DFT results

formula  system  method  remark  initial-state O 1s core-level binding energy shift relative to the O average in the defect-free film [eV]  initial-state chemical shift of the O 1s XPS binding energy from the same atom's defect-free value [eV]
reduced-density amorphous InGaZnO4 (ρ = 5.53 g cm⁻³)  O atom (bonded to 1 In, 2 Ga and 1 Zn; 3.93 Å from the defect) at an O vacancy holding two H (charge +2; as one H on metal and a hydroxyl; the missing O was bonded to 2 In and 1 Zn; nearest metals In at 2.1 Å, In at 2.1 Å, Zn at 2.6 Å, Zn at 3.6 Å and Zn at 3.6 Å)  r²SCAN  not checked against measurements; a learned potential made the glass; without the cell's charged background, about 0.2 eV higher per unit of positive charge; with the core hole its sign may differ  0.10  0.17